At the r2SCAN meta-GGA level, a neutral vacant As site (Va_{As}) (site 3 of 3) in AsGa2N [Pm, #6] (24-atom supercell) shows a near-Fermi-level density of states (DOS, window half-width ≈ 0.4 eV) of 0.128 states/eV per atom.

According to GGA-PBEsol, Ni2Ti3Zn [P4/mmm, #123] has a near-Fermi-level density of states (DOS, window half-width ≈ 0.4 eV) of 1.253 states/eV per atom.

At the HSE06 hybrid DFT level, B substituting for C (B_{C}) (site 2 of 4) in C7Nb2Ta5 [R-3m, #166] (B doping level: 4.76%) shows a near-Fermi-level density of states (DOS, window half-width ≈ 0.4 eV) of 0.268 states/eV per atom.

According to rVV10, a neutral Sn self-interstitial (Sn_{i}) in Pt2S3Se5Sn2 [P3m1, #156] (48-atom supercell) has a near-Fermi-level density of states (DOS, window half-width ≈ 0.4 eV) of 0.277 states/eV per atom.

At the optB88-vdW level, layered perovskite O4RuSr2 shows a near-Fermi-level density of states (DOS, window half-width ≈ 0.4 eV) of 0.472 states/eV per atom.

At the r2SCAN meta-GGA level, a neutral vacant Au site (Va_{Au}) (next to 1 Zn) in Au2Ba6PtZn [R3, #146] (30-atom supercell) shows a near-Fermi-level density of states (DOS, window half-width ≈ 0.4 eV) of 0.812 states/eV per atom.

According to GGA-PBEsol, a neutral Li vacancy in Li2CaGe [Fm-3m] (64-atom cell) has a near-Fermi-level density of states (DOS, window half-width ≈ 0.4 eV) of 0.072 states/eV per atom.

According to HSE06 hybrid DFT, a neutral Se vacancy (site 1 of 3) in TaW3S2Se6 [Pmm2] (24-atom cell) has a near-Fermi-level density of states (DOS, window half-width ≈ 0.4 eV) of 0.288 states/eV per atom.

At the r2SCAN+SOC level, vanadium substituting for Ti in A15 PdTi3 (substitution level 1/24) shows a near-Fermi-level density of states (DOS, window half-width ≈ 0.4 eV) of 1.202 states/eV per atom.

At the GGA-PBEsol level, a neutral Ag-on-S antisite (6-fold site) in Ag3GaBi3S8 [R-3m] (30-atom cell) shows a near-Fermi-level density of states (DOS, window half-width ≈ 0.4 eV) of 0.228 states/eV per atom.

According to GGA-PBEsol, a neutral vacant Y site (Va_{Y}) (site 1 of 2) in LaSe5Y4 [R-3m, #166] (30-atom supercell) has a near-Fermi-level density of states (DOS, window half-width ≈ 0.4 eV) of 0.446 states/eV per atom.

At the GGA-PBEsol level, Cu substituting for Rh (Cu_{Rh}) in L12 Rh3Ti (Cu doping level: 8.33%) shows a near-Fermi-level density of states (DOS, window half-width ≈ 0.4 eV) of 0.841 states/eV per atom.

According to GGA-PBEsol, Sc6SeTe2 [C2/m, #12] has a near-Fermi-level density of states (DOS, window half-width ≈ 0.4 eV) of 0.866 states/eV per atom.

According to GAM, neutral Ti on the Ni site (Ti_{Ni}) in InNiTiZn [F-43m, #216] (32-atom supercell) has a near-Fermi-level density of states (DOS, window half-width ≈ 0.4 eV) of 0.605 states/eV per atom.

At the HSE06 hybrid DFT level, neutral Zr on the Ga site (Zr_{Ga}) in CuGaZr [F-43m, #216] (48-atom supercell) shows a near-Fermi-level density of states (DOS, window half-width ≈ 0.4 eV) of 0.227 states/eV per atom.

At the r2SCAN-L level, Sc substituting for Ru (Sc_{Ru}) in B2 RuSi (substitution level 1/16) shows a near-Fermi-level density of states (DOS, window half-width ≈ 0.4 eV) of 0.341 states/eV per atom.

According to r2SCAN+SOC, a neutral W-on-Mo antisite (next to 2 Ta and 6 W) in TaW5Mo6 [Immm] (24-atom cell) has a near-Fermi-level density of states (DOS, window half-width ≈ 0.4 eV) of 0.429 states/eV per atom.

At the r2SCAN+SOC level, IrRu7Si8 [Fmmm, #69] (remark: doubtful) shows a near-Fermi-level density of states (DOS, window half-width ≈ 0.4 eV) of 0.345 states/eV per atom.

At the r2SCAN-L level, Co2MnNi4Pd [P-4m2, #115] shows a near-Fermi-level density of states (DOS, window half-width ≈ 0.4 eV) of 1.114 states/eV per atom, a spin polarization ratio near the Fermi energy of -45.34 % and a max. atomic spin moment ms of 3.281 μ_B.

At the HSE06 hybrid DFT level, Al2Cu4NiTi [Pmmm, #47] (+1% (010) epitaxial strain, {100} in tetragonal indexing) shows a near-Fermi-level density of states (DOS, window half-width ≈ 0.4 eV) of 0.409 states/eV per atom.

At the TASK level, Pd8Pt [I4/mmm, #139] shows a near-Fermi-level density of states (DOS, window half-width ≈ 0.4 eV) of 1.655 states/eV per atom.

At the WC level, YZrN2 [R-3m] shows a near-Fermi-level density of states (DOS, window half-width ≈ 0.4 eV) of 0.224 states/eV per atom.

At the r2SCAN+D3(BJ)+SOC level, P substituting for Te (P_{Te}) in Pd8Sc2Te [P4/mmm, #123] (substitution level 1/4) shows a near-Fermi-level density of states (DOS, window half-width ≈ 0.4 eV) of 0.276 states/eV per atom.

At the TM level, Pb substituting for Al in Ti2AlC MAX phase [P63/mmc] (25% Pb) shows a near-Fermi-level density of states (DOS, window half-width ≈ 0.4 eV) of 0.395 states/eV per atom.

At the r2SCAN meta-GGA level, Hf3Ru2Ir [P4/mmm] shows a near-Fermi-level density of states (DOS, window half-width ≈ 0.4 eV) of 0.515 states/eV per atom.

According to r2SCAN+SOC, neutral Ge on the Sb site (Ge_{Sb}) in Ge2SbSr5 [Fmmm, #69] (32-atom supercell) has a near-Fermi-level density of states (DOS, window half-width ≈ 0.4 eV) of 0.287 states/eV per atom.

According to HSE12, BrS5Sn3Te2Zr [Cm, #8] (closely spaced dopants) has a near-Fermi-level density of states (DOS, window half-width ≈ 0.4 eV) of 0.197 states/eV per atom.

According to GGA-PBEsol, CuIr5MoW5 [Pm, #6] has a near-Fermi-level density of states (DOS, window half-width ≈ 0.4 eV) of 0.591 states/eV per atom.

At the SG4 level, Nb3WMo2 [Imma] shows a near-Fermi-level density of states (DOS, window half-width ≈ 0.4 eV) of 0.708 states/eV per atom.

At the r2SCAN+SOC level, a neutral vacant Pt site (Va_{Pt}) in CPtSc3 [Imma, #74] (30-atom supercell) shows a near-Fermi-level density of states (DOS, window half-width ≈ 0.4 eV) of 0.734 states/eV per atom.

According to GGA-PBEsol, GaTi6Zn [Pm-3, #200] has a near-Fermi-level density of states (DOS, window half-width ≈ 0.4 eV) of 1.131 states/eV per atom.

According to optB88-vdW, Pd2Sc2Sn [P4/mbm, #127] has a near-Fermi-level density of states (DOS, window half-width ≈ 0.4 eV) of 0.599 states/eV per atom.